With RPBE, we obtain for H at the asymmetric 104° grain boundary (2 -3 5)/(-1 0 -1) in MnP-type NiSi (lowest arrangement found, 3.16 solute atoms per nm²) (remark: not checked against measurements; the solute changed the boundary's structure; may depend on the cell's size) an avg. per-solute segregation energy (ref. ground-state site in bulk NiSi, negative = attractive) of -0.63 eV.